Computed values

We ran rev-vdW-DF2 on β-O (R-3m) and found that its largest spin moment on one atom is 0.813 μB.